[vdW-DF-cx] Zn2In2S5 (R3m), sheet, 1 layer: cleavage energy = 0.9 J/m2